formula & system & method & remark & oxygen-17 quadrupolar coupling C_Q [MHz] & EFG asymmetry parameter η \\
\hline
amorphous InGaZnO4 of low density (5.24 g/cm³) & O atom (bonded to 2 In and 2 Ga at 2.02 to 2.24 Å), defect-free, quenched sample 3 & r2SCAN meta-GGA & such values missed their lab check; a learned potential made the glass & -3.12 & 0.52 \\